{"formula": "RhPdNi2Si2", "sg": "P4mm", "xc": "r2SCAN", "density of states within about 0.2 eV of the Fermi energy [states/eV per atom]": 0.325}
{"formula": "V5Se2", "sg": "I4/mmm", "xc": "TASK", "density of states within about 0.2 eV of the Fermi energy [states/eV per atom]": 0.788}
{"formula": "Cu3AsSSe3", "sg": "Cm", "xc": "MN15-L", "density of states within about 0.2 eV of the Fermi energy [states/eV per atom]": 0.162}
{"formula": "ZrCuAl", "sg": "Imma", "case": "uniaxial strain ε = +3% along [010]", "xc": "LDA", "density of states within about 0.2 eV of the Fermi energy [states/eV per atom]": 1.151}